{"compound": "gas-phase reaction AsH2(hmds) → AsH2 + hmds", "system": "hmds: bis(trimethylsilyl)amido", "method": "PBE0-D3(BJ)", "As-N bond length to the leaving ligand in the reactant [angstrom]": 1.860, "summed Wiberg-Mayer bond order to the departing ligand": 0.92, "compliance-based force constant of the bond that breaks [N/m]": 302, "Bader charge of the leaving ligand in the reactant [e]": -0.48, "De to unrelaxed fragments [kJ/mol]": 301}